Simulation summary

PtPI, nanosheet, biaxial strain ε∥ = +4% / r2SCAN meta-GGA / energy relative to the unstrained cell 31.40 meV/atom / mean in-plane stress, positive in tension 3.004 N/m
trigonal BaSr2O3 [P-3m1, No. 164], -1% axial strain in the [0001] direction / rigid-ion Morse (force field) (remark: without LO-TO splitting) / highest zone-center phonon frequency 454 cm-1
tetragonal Sr2PbZrO6 [P4/mmm, No. 123] / MACE-MPA-0 (machine-learned potential) (remark: without LO-TO splitting) / highest zone-center phonon frequency 701 cm-1
Fe3CoPt3Ni5 [Pmmm] / revPBE / calculated band gap 0.00 eV